First-principles data

At the r2SCAN+rVV10 level, Si₀.₆₄B₀.₁₈Mg₀.₁₈O₁.₇₃ glass (remark: a learned potential made the glass) shows a mass per unit volume of 2.298 g/cm3, an E of 61.539 GPa, an average cation coordination number of 3.894, an average bond distance of 1.665 Å and a formation energy of -2.876 eV/atom.

According to r2SCAN+rVV10, N₀.₅₅Si₀.₄H₀.₀₅ glass (2.577 g/cc) (remark: a learned potential made the glass; the glass is under strong stress) has a cell pressure of -10.2 GPa.

According to DFT-r2SCAN, ytterbium substituting for lanthanum (Yb_{La}) in O₀.₆La₀.₄ glass (site-mean value, Fermi energy at the valence band edge, chemical potentials from face-centered cubic ytterbium and double hexagonal close-packed lanthanum) (remark: the same calculation in HSE06 failed its lab check; a learned potential made the glass) has a formation energy in charge state -1 of 3.61 eV.

At the DFT-r2SCAN level, amorphous Co72B28 (remark: a learned potential made the glass) shows a phonon heat capacity Cv(100 K) in the harmonic approximation of 0.221 J/g·K, a phonon heat capacity Cv(150 K) in the harmonic approximation of 0.323 J/g·K, a phonon heat capacity Cv(200 K) in the harmonic approximation of 0.387 J/g·K, a phonon heat capacity Cv(250 K) in the harmonic approximation of 0.430 J/g·K, a phonon heat capacity Cv(300 K) in the harmonic approximation of 0.458 J/g·K and a phonon heat capacity Cv(400 K) in the harmonic approximation of 0.492 J/g·K.